Simulation summary

| compound | method | first-electron optical trap depth [eV] |
|---|---|---|
| fourfold F beside Sr in HfO2 at Δμ(O) = −1.6 eV | hybrid DFT (HSE06) | 0.000 |